crystal  symmetry  system  theory  remark  conduction-band effective mass [m_0]  lab value
In2SbF  -  sheet  DFT (PBEsol)  -  0.04  -
ScZnInO4  R3m  +1.5% biaxial strain parallel to (11-20)  r2SCAN meta-GGA  -  0.28  -
SrBaHf2O6  Fm-3m  -  DFT (PBE)  -  0.46  -
M'-YTaO4  P2/c  +2.4% biaxial strain parallel to (001)  DFT (PBEsol)  -  1.69  -
spinel Si3N4  -  -1.2% biaxial strain parallel to (001)  GFN1-xTB (tight binding)  -  1.03  Si3N4 (amorphous): electron mass = 0.5 m_e (film, approximate value)
Pb2HfSnO6  P4/mmm  -  mBJ  -  0.35  -
ZrWO5  Pmn2_1  -  vdW-DF-cx  -  0.66  -
NaLaHf2O6  P4/mmm  at 6 GPa  DFT (PBE)  doubtful  1.17  -
ScFeCl6  -  sheet  DFT (PBEsol)  doubtful  3.16  -
HfSiC2  P3m1  -1% uniaxial deformation along [0001]  DFT (PBEsol)  -  0.32  -
YAlN2  P4/mmm  -  DFT (PBEsol)  -  0.10  -
Ruddlesden-Popper Sr2ZrO4  -  -1.5% biaxial strain parallel to (001)  DFT (PBEsol)  doubtful  0.50  -
CaMg2Bi2  P-3m1  -  LDA (VWN)  -  0.04  -
ScGa4Al3N8  Pm  -  r2SCAN meta-GGA  -  0.26  -
Pb2SnTiO6  Fm-3m  -2.25% biaxial strain in (001), no Poisson relaxation  PBEsol+U  -  0.26  -
AlIn3PAs3  Pm  at 6 GPa  DFT (PBE)  -  0.06  -